Calculated properties

transition-state theory on r²SCAN+rVV10 predicts that the reaction Mo(MeCp)(CO)2(NO) → Mo(MeCp)(CO)(NO)* + CO (Mo(MeCp)(CO)2(NO) = dicarbonyl(methylcyclopentadienyl)(nitrosyl)molybdenum) at a full inhibitor layer of bis(dimethylamino)dimethylsilane (bound by SiMe2(NMe2)2 + H* → SiC4H12N* + C2H7N; 2.1 per nm²), less one molecule per cell, on amorphous SiO2 with 4.1 OH per nm² (1.45 nm² cell, gas at 10 Pa) (remark: not checked against measurements; one patch of a glass that a learned potential made; the reference layer relaxed to a lower form; the slab has a lower form; with estimated vibrations) has a lg(A/s⁻¹) for the forward reaction of the adsorbed reactant, T = 250 °C of 12.0 and a log10 of the surface reaction rate constant relative to the adsorbed state, k in s⁻¹, T = 250 °C of -7.7.
transition-state theory on optB88-vdW//r²SCAN+rVV10 gives the reaction Mo(PhEt)2 → Mo(PhEt)* + PhEt (Mo(PhEt)2 = bis(ethylbenzene)molybdenum) on amorphous HfO2 with 6.7 OH per 100 Å² of surface (1.19 nm² supercell, gas pressure 10 Pa) (remark: r2SCAN+rVV10 missed its lab check on sticking probabilities; a lower path may exist; an approximate top, which may be no true saddle; crowded by its periodic images; its electronic state is in doubt; one patch of a glass that a learned potential made; the saddle covers only part of the step; with estimated vibrations) an Arrhenius activation energy of the reaction from the adsorbed state at 250 °C of 2.00 eV, a log10 of the surface reaction rate constant relative to the adsorbed state, k in s⁻¹, T = 250 °C of -7.4, a log10 k_r (reverse reaction, k_r in s⁻¹) at 250 °C of 4.3 and a log10 of the reactive sticking coefficient at 250 °C of -11.7.
rev-vdW-DF2//r²SCAN+rVV10 gives tetrakis(tert-butoxo)hafnium adsorbed on a full inhibitor layer of (dimethylamino)trimethylsilane (bound by SiMe3(NMe2) → SiC5H14N* + ½ H2; 1.9 per nm²) on clean Ru(0001) (1.57 nm² periodic slab model) (remark: not checked against measurements) a molecular adsorption energy (negative if bound) of -0.64 eV.
transition-state theory on optB88-vdW//r²SCAN+rVV10 predicts that the reaction CCTBA → Co2(CO)6* + C6H10* (CCTBA = dicobalt hexacarbonyl tert-butylacetylene) at a full inhibitor layer of butanethiol (bound by BuSH → C4H9S* + ½ H2; 5.6 per nm²) on bare TiN(100) (1.78 nm² cell, gas at 10 Pa) (remark: not checked against measurements; a structure isn't fully relaxed; a surface atom is drawn up, over an unknown barrier; from a constrained structure, not a true saddle; its electronic state is in doubt; the reference layer relaxed to a lower form; with estimated vibrations) has a log10 of the surface reaction rate constant relative to the adsorbed state, k in s⁻¹, T = 250 °C of -51.6.
transition-state theory on rev-vdW-DF2//r²SCAN+rVV10 predicts that the reaction [C4H9S]* + Mo(PhEt)2 → [C4H9S]Mo(PhEt)* + PhEt (Mo(PhEt)2 = bis(ethylbenzene)molybdenum) at a full inhibitor layer of butanethiol (bound by BuSH → C4H9S* + ½ H2; 6.1 per nm²) on bare W(110) (1.48 nm² cell, gas at 10 Pa) (remark: not checked against measurements; from a constrained structure, not a true saddle; its electronic state is in doubt; with estimated vibrations) has a log10 of the surface reaction rate constant relative to the adsorbed state, k in s⁻¹, T = 250 °C of -82.6.
r²SCAN+rVV10 predicts that the reaction Cu(hfac)2 → Cu(hfac)* + hfac* (Cu(hfac)2 = bis(hexafluoroacetylacetonato)copper) at a full inhibitor layer of butanethiol (bound by BuSH → C4H9S* + ½ H2; 6.1 per nm²) on clean Cu(111) (1.48 nm² periodic slab model) (remark: not checked against measurements; a surface atom is drawn up, over an unknown barrier) has a ΔE, separated reactants → adsorbed products of 1.11 eV.
transition-state theory on rev-vdW-DF2//r²SCAN+rVV10 predicts that the reaction [C2H5O]* + MoCl5 → Cl* + [C2H5O]MoCl4 at a full inhibitor layer of ethanol (bound by EtOH + OH* → C2H5O* + H2O; 4.5 per nm²), less one molecule per cell, on hydroxylated monoclinic ZrO2(-111), with 4.5 bridging OH per nm² (1.33 nm² cell, gas at 10 Pa) (remark: not checked against measurements; in the adsorbed product the ligand only bridges to the surface; with estimated vibrations) has a −k_B d ln k_des/d(1/T) of the gaseous product at 400 °C of 0.93 eV and a decadic logarithm of the rate constant for release of the gaseous product from the surface in s⁻¹ at 400 °C of 12.3.
r²SCAN+rVV10 gives the reaction [C2H5S2]* + MoCl5 → Cl* + [C2H5S2]MoCl4 at a full inhibitor layer of 1,2-ethanedithiol (bound by ethanedithiol + OH* → C2H5S2* + H2O; 2.7 per nm²) on amorphous Al2O3 with 7.2 OH per nm² (1.11 nm² cell) (remark: an unconfirmed saddle; one patch of a glass that a learned potential made; the slab has a lower form) a Bader atomic charge of the Al atom taking part in the reaction, at the transition state of 2.54 e, a Bader atomic charge of the S atom taking part in the reaction, at the transition state of -0.57 e, a Bader atomic charge of the Mo atom taking part in the reaction, at the transition state of 2.04 e and a Bader atomic charge of the Cl atom taking part in the reaction, at the transition state of -0.62 e.
transition-state theory on optB88-vdW//r²SCAN+rVV10 predicts that the reaction [C5H7O2]* + Ru(cymene)(chd) → [C5H7O2]Ru(cymene)* + chd (Ru(cymene)(chd) = (1,3-cyclohexadiene)(p-cymene)ruthenium) at a full inhibitor layer of acetylacetone (enol) (bound by Hacac + NH2* → C5H7O2* + NH3; 3.4 per nm²) on a-Si3N4 with 4.3 NH2/nm² and 4.3 NH/nm² (1.16 nm² supercell, gas pressure 10 Pa) (remark: not checked against measurements; its edge-sharing tetrahedra may be unusually reactive; no saddle was found; one patch of a glass that a learned potential made; the products lie above the transition state; the slab has a lower form; with estimated vibrations) has a log10 of the reactive sticking coefficient at 250 °C of -20.1.
transition-state theory on HSE06-D3(BJ)//r²SCAN+rVV10 gives the reaction MoO2Cl2 → MoO2Cl* + Cl* (opening one of the surface's Si-Si bonds) on Si(100)-(2×1):H with one H per dimer atom (1.18 nm² supercell, gas pressure 10 Pa) (remark: r2SCAN+rVV10 missed its lab check on sticking probabilities; a lower path may exist; a lower, reacted state exists; a spin crossing wasn't calculated; other bonds change too; the product can fall back, so it assumes a further step that takes 1 s; with estimated vibrations) a log10 of the site-normalized net reaction rate in s⁻¹ at 150 °C, with competing channels neglected of -15.9, a log10 of the site-normalized net reaction rate in s⁻¹ at 250 °C, with competing channels neglected of -13.1, a log10 of the site-normalized net reaction rate in s⁻¹ at 350 °C, with competing channels neglected of -12.0 and a log10 of the site-normalized net reaction rate in s⁻¹ at 450 °C, with competing channels neglected of -12.1.
HSE06-D3(BJ)//r²SCAN+rVV10 predicts that the reaction [C2H3O2]* + MoCl5 → Cl* + [C2H3O2]MoCl4* at a full inhibitor layer of acetic acid (bound by AcOH + OH* → C2H3O2* + H2O; 4.1 per nm²), less one molecule per cell, on amorphous MoO3 slab with a surface OH density of 4.1 per nm², modeling the native oxide on molybdenum (1.46 nm² periodic slab model) (remark: not checked against measurements; a structure isn't fully relaxed; an unconfirmed saddle; one patch of a glass that a learned potential made; the reference layer relaxed to a lower form) has a ΔE_TS (vs. separated reactants) of 0.20 eV.
optB88-vdW//r²SCAN+rVV10 predicts that the reaction [C6H5N]H* + AlCl3 → [C6H5N]AlCl2* + HCl at a full inhibitor layer of aniline (bound by aniline → C6H6N* + ½ H2; 2.6 per nm²) on clean Mo(110) (1.54 nm² periodic slab model) (remark: not checked against measurements) has a reaction energy from the separated reactants to the separated products of 0.67 eV.